DFT results

| crystal | symmetry | case | method | result |
|---|---|---|---|---|
| KLiO2 | No. 194 | (10-12)-oriented surface | r2SCAN meta-GGA | γ_surf 0.34 J m-2 |
| OSSb2Se | No. 12 | - | HSE06+D3 | ΔH_f -0.62 eV/atom |
| Al2CaGeO6 | No. 14 | - | r2SCAN meta-GGA | density 3.98 g cm⁻³; formation energy with respect to competing phases 43 meV/atom; crystal binding energy relative to isolated atoms 5.93 eV/atom |
| Ba4ZnGaN4 | I41/amd | - | r2SCAN+rVV10 | density 5.56 g cm⁻³; formation energy with respect to competing phases 59 meV/atom; crystal binding energy relative to isolated atoms 3.92 eV/atom; DOS at E_F 0.31 per eV per atom |
| chalcopyrite As2MgSn | - | carriers: holes, per-atom: 0.05 | DFT (PBEsol) | critical temperature for superconductivity with p-type doping of 0.05 holes per atom 0.0 K; superconducting transition temperature from anisotropic theory with 0.05 holes per atom 0.0 K; λ at 0.05 holes/atom 0.32; logarithmically averaged phonon frequency ω_ln for hole doping of 0.05 per atom 9.3 meV |
| Cs4PrDy2BiSeS7 | R3m | - | r2SCAN with the gap of HSE06, with independent particles | extinction coefficient κ of the film at a wavelength of 193 nm 1.12; film refractive index at 193 nm 2.20 |
| SOF2 (thionyl fluoride) | No. 14 | (110)-oriented surface | r2SCAN+rVV10 | γ_surf 0.13 J m-2 |
| pyrite-type GeN2 | Pa-3 | - | Boltzmann equation in r2SCAN | wave-like tunneling fraction of the lattice thermal conductivity at 300 K from the Boltzmann transport equation with r2SCAN 0.36 %; κ_L,max/κ_L,min at 300 K (r2SCAN, BTE) 1.00; smallest principal value of the lattice thermal conductivity tensor at 300 K from the Boltzmann transport equation with r²SCAN 77.24 W/m·K; mean phonon Γ/ω at 300 K (r2SCAN BTE) 0.49 %; directionally averaged lattice contribution to the thermal conductivity at 300 K (DFT, r2SCAN) 77.2 W/m·K |
| Ag2BeSnTe4 | I-4 | - | HSE06+D3 | ΔH_f -0.21 eV/atom |
| BSeZr2 | No. 166 | - | r2SCAN meta-GGA | total magnetic moment per atom 0.00 Bohr magnetons per atom |
| N2SnZr | No. 160 | - | r2SCAN meta-GGA | theoretical E_gap 1.28 eV |
| BeTe | P63mc | (21-30) surface | r2SCAN+rVV10 | γ_surf 0.60 J m-2 |
| Al3O6Pt7 | No. 164 | (01-12)-oriented surface | r2SCAN meta-GGA | work function 5.43 eV |
| AlBiScTe3 | No. 166 | - | r2SCAN+D4 | bulk modulus B 23 GPa |
| As2S4Tm5 | No. 10 | (100)-oriented surface | r2SCAN meta-GGA | work function 2.23 eV |
| N3Ta2Ti | No. 194 | - | r2SCAN meta-GGA | total magnetic moment per atom 0.00 Bohr magnetons per atom |
| Ga7La5O21Y2 | No. 146 | - | r2SCAN, for one domain at 0 K | magnitude of d_33 along [001] 12.2 pC/N |
| GaLiO4Ti | No. 74 | - | r2SCANh | ΔH_f -2.67 eV/atom |
| Ru3In2Sb5 | I-43m | - | r2SCAN+rVV10 | shear modulus of elasticity 83 GPa; E 206 GPa |
| In2PtSe4 | No. 87 | - | r2SCAN+rVV10 | total magnetic moment per atom 0.00 Bohr magnetons per atom |
| IrNiTa | No. 62 | (100)-oriented surface, no spin | r2SCAN meta-GGA | γ_surf 2.44 J m-2 |
| HgMg3Te4 | No. 121 | (110)-oriented surface | r2SCAN+rVV10 | γ_surf 0.41 J m-2 |
| Mg4Pd4GeSb3 | P-43m | - | r2SCAN+rVV10, from the optical spectrum | plasma frequency of the Drude term 4.87 eV |
| CoPaSn | No. 216 | temperature: 900, bands: hse06, carriers: holes, doping: 19 | phonons at Γ and the response to a field (r2SCAN) | AMSET input static dielectric constant ε_0 49.8; effective polar phonon energy 20 meV |